an F-decorated O vacancy near the Al2O3 interface on the As-terminated In0.5Ga0.5As(001) surface (in amorphous Al2O3, 2.8 Å from interface 1, where the upper (001) face of In0.5Ga0.5As, terminated by As, meets Al2O3) was studied in HSE06 (remark: one site in one model; shallow levels aren't counted), where its equilibrium defect charge state across the full band gap of In0.5Ga0.5As equals 1 e.